r²SCAN+rVV10 predicts that C₁₂H₈N₄O₉ [#2] has a mean Bader charge (C) of 0.39 e, a mean Bader charge (H) of 0.28 e, a mean Bader charge (O) of -0.74 e and a mean Bader charge (N) of -0.08 e.
r2SCAN predicts that CaAg₃Al₂ [#191] has a mean Bader charge (Ca) of 1.42 e, a mean Bader charge (Ag) of -1.08 e and a mean Bader charge (Al) of 0.91 e.
r2SCAN gives TiNb₄Mo [#164] a mean Bader charge (Ti) of 1.01 e, a mean Bader charge (Nb) of -0.03 e and a mean Bader charge (Mo) of -0.91 e.
r²SCAN+rVV10 predicts that Nb₅S₂ [#139] has a mean Bader charge (Nb) of 0.45 e and a mean Bader charge (S) of -1.13 e.
r2SCAN predicts that Sc₄BiAsTe₂ [#10] has a mean Bader charge (Sc) of 1.58 e, a mean Bader charge (Bi) of -1.59 e, a mean Bader charge (As) of -1.94 e and a mean Bader charge (Te) of -1.39 e.
r2SCAN gives La₅RhAg₂ [#62] a mean Bader charge (La) of 1.02 e, a mean Bader charge (Rh) of -1.96 e and a mean Bader charge (Ag) of -1.58 e.
r2SCAN gives Ba2AgF8 [Immm] a mean Bader charge (Ag) of 1.53 e, a mean Bader charge (Ba) of 1.74 e and a mean Bader charge (F) of -0.63 e.
r2SCAN predicts that Zr₃NbZn₄ [#123] has a mean Bader charge (Zr) of 1.14 e, a mean Bader charge (Nb) of 0.52 e and a mean Bader charge (Zn) of -0.98 e.
r2SCAN predicts that Ge(PO4)(OH) [P21/c] has a mean Bader charge (Ge) of 2.70 e, a mean Bader charge (H) of 0.65 e, a mean Bader charge (P) of 3.92 e and a mean Bader charge (O) of -1.45 e.
r2SCAN gives schafarzikite-type MgSb₂O₄ a mean Bader charge (Mg) of 1.76 e, a mean Bader charge (Sb) of 1.90 e and a mean Bader charge (O) of -1.39 e.
r²SCAN+U+rVV10 gives Li₂Mn₂Cl₇ [#12] a mean Bader charge (Li) of 0.92 e, a mean Bader charge (Mn) of 1.52 e and a mean Bader charge (Cl) of -0.70 e.
r2SCAN predicts that Hf₂TiNiIr₂Al₃ [#38] has a mean Bader charge (Hf) of 1.63 e, a mean Bader charge (Ti) of 1.48 e, a mean Bader charge (Ni) of -3.06 e, a mean Bader charge (Ir) of -2.98 e and a mean Bader charge (Al) of 1.42 e.
r2SCAN predicts that Sc₂Ru₃Si [#194] has a mean Bader charge (Sc) of 1.55 e, a mean Bader charge (Ru) of -1.02 e and a mean Bader charge (Si) of -0.03 e.
r2SCAN predicts that CaRh₂Al₉ [#141] has a mean Bader charge (Ca) of 1.36 e, a mean Bader charge (Rh) of -4.35 e and a mean Bader charge (Al) of 0.82 e.
r2SCAN gives V₂CrCo₃ [#65] a mean Bader charge (V) of 0.95 e, a mean Bader charge (Cr) of 0.55 e and a mean Bader charge (Co) of -0.82 e.
r2SCAN predicts that CuAlSiSe₄ [#82] has a mean Bader charge (Cu) of 0.43 e, a mean Bader charge (Al) of 2.20 e, a mean Bader charge (Si) of 2.17 e and a mean Bader charge (Se) of -1.20 e.